Calculated properties

[r2SCAN+rVV10] wurtzite Al0.67Sc0.33N(0001) film sandwiched between two Pt(111) electrodes under short-circuit boundary conditions, 8 cation planes thick, ordered alloy with zigzag chains of the rarer cation, fcc Pt strained to fit the film, abrupt single-domain model, with Si in place of all the outermost cations at its top interface, polarized away from the top interface, planes counted from the interface that the polarization points away from (remark: not checked against measurements): out-of-plane polar cation–anion displacement in cation layer 1 = 0.10 Å, out-of-plane polar cation–anion displacement in cation layer 2 = 0.47 Å, out-of-plane polar cation–anion displacement in cation layer 3 = 0.51 Å, out-of-plane polar cation–anion displacement in cation layer 4 = 0.52 Å, out-of-plane polar cation–anion displacement in cation layer 5 = 0.51 Å, out-of-plane polar cation–anion displacement in cation layer 6 = 0.51 Å
[r2SCAN+rVV10] short-circuited HfN(111)/Al0.67Sc0.33N(0001)/HfN(111) capacitor with a wurtzite film and Hf-terminated electrodes, 8 cation planes thick, ordered alloy with zigzag chains of the rarer cation, rock-salt HfN strained to fit the film, abrupt single-domain model, planes counted from the interface that the polarization points away from (remark: not checked against measurements): out-of-plane polar cation–anion displacement in cation layer 1 = 0.50 Å, out-of-plane polar cation–anion displacement in cation layer 2 = 0.49 Å, out-of-plane polar cation–anion displacement in cation layer 3 = 0.49 Å, out-of-plane polar cation–anion displacement in cation layer 4 = 0.49 Å, out-of-plane polar cation–anion displacement in cation layer 5 = 0.49 Å, out-of-plane polar cation–anion displacement in cation layer 6 = 0.49 Å
[r2SCAN+rVV10] short-circuited Ru(0001)/Hf0.5Zr0.5O2(111)/Ru(0001) capacitor with a polar Pca2_1 film, 6 cation planes thick, ordered alloy, hcp Ru strained to fit the film, abrupt single-domain model, polarization counted from cubic fluorite, with 1/2 O removed and 1/2 F added for each outermost cation at its top interface, polarized toward the top interface, planes counted from the interface that the polarization points away from (remark: not checked against measurements): out-of-plane polar cation–anion displacement in cation layer 1 = 0.15 Å, out-of-plane polar cation–anion displacement in cation layer 2 = 0.18 Å, out-of-plane polar cation–anion displacement in cation layer 3 = 0.17 Å, out-of-plane polar cation–anion displacement in cation layer 4 = 0.17 Å, out-of-plane polar cation–anion displacement in cation layer 5 = 0.17 Å
[r2SCAN+rVV10] Pca2_1 ZrO2(111) ferroelectric capacitor with Rh(111) electrodes under short-circuit boundary conditions, 6 cation planes thick, fcc Rh strained to fit the film, abrupt single-domain model, polarization counted from cubic fluorite, planes counted from the interface that the polarization points away from (remark: not checked against measurements): out-of-plane polar cation–anion displacement in cation layer 1 = 0.15 Å, out-of-plane polar cation–anion displacement in cation layer 2 = 0.19 Å, out-of-plane polar cation–anion displacement in cation layer 3 = 0.18 Å, out-of-plane polar cation–anion displacement in cation layer 4 = 0.18 Å, out-of-plane polar cation–anion displacement in cation layer 5 = 0.17 Å, out-of-plane polar cation–anion displacement in cation layer 6 = 0.23 Å
[r2SCAN+rVV10] metal-ferroelectric-metal stack of (001)-oriented P4mm BaTiO3 and Pt(001) electrodes at zero bias, 17 cation planes thick, ending in TiO2, at -1% biaxial strain, fcc Pt strained to fit the film, abrupt single-domain model, planes counted from the interface that the polarization points away from (remark: not checked against measurements): out-of-plane polar cation–anion displacement in cation layer 1 = 0.05 Å, out-of-plane polar cation–anion displacement in cation layer 2 = 0.13 Å, out-of-plane polar cation–anion displacement in cation layer 3 = 0.13 Å, out-of-plane polar cation–anion displacement in cation layer 4 = 0.12 Å, out-of-plane polar cation–anion displacement in cation layer 5 = 0.14 Å, out-of-plane polar cation–anion displacement in cation layer 6 = 0.12 Å
[r2SCAN+rVV10] wurtzite AlN(0001) film sandwiched between two W(110) electrodes under short-circuit boundary conditions, 10 cation planes thick, bcc W strained to fit the film, abrupt single-domain model, planes counted from the interface that the polarization points away from (remark: not checked against measurements): out-of-plane polar cation–anion displacement in cation layer 1 = 0.60 Å, out-of-plane polar cation–anion displacement in cation layer 2 = 0.59 Å, out-of-plane polar cation–anion displacement in cation layer 3 = 0.60 Å, out-of-plane polar cation–anion displacement in cation layer 4 = 0.60 Å, out-of-plane polar cation–anion displacement in cation layer 5 = 0.60 Å, out-of-plane polar cation–anion displacement in cation layer 6 = 0.60 Å
[r2SCAN+rVV10] a shorted capacitor of tetragonal (P4mm) BaTiO3 (001) between Ni-ended NiAl(001) electrodes, 16 cation planes thick, ending in TiO2 below and BaO above, CsCl-type NiAl strained to fit the film, abrupt single-domain model, polarized toward the top interface, planes counted from the interface that the polarization points away from (remark: not checked against measurements): out-of-plane polar cation–anion displacement in cation layer 1 = 0.12 Å, out-of-plane polar cation–anion displacement in cation layer 2 = 0.11 Å, out-of-plane polar cation–anion displacement in cation layer 3 = 0.14 Å, out-of-plane polar cation–anion displacement in cation layer 4 = 0.12 Å, out-of-plane polar cation–anion displacement in cation layer 5 = 0.14 Å, out-of-plane polar cation–anion displacement in cation layer 6 = 0.13 Å
[r2SCAN+rVV10] metal–ferroelectric–metal stack (P4mm BaTiO3 (001) film, TiC (001) electrodes, short-circuited), 16 cation planes thick, ending in TiO2 below and BaO above, rock-salt TiC strained to fit the film, abrupt single-domain model, polarized toward the top interface, planes counted from the interface that the polarization points away from (remark: not checked against measurements; the electrode is strained by up to 8.2%): out-of-plane polar cation–anion displacement in cation layer 1 = 0.14 Å, out-of-plane polar cation–anion displacement in cation layer 2 = 0.08 Å, out-of-plane polar cation–anion displacement in cation layer 3 = 0.12 Å, out-of-plane polar cation–anion displacement in cation layer 4 = 0.10 Å, out-of-plane polar cation–anion displacement in cation layer 5 = 0.12 Å, out-of-plane polar cation–anion displacement in cation layer 6 = 0.10 Å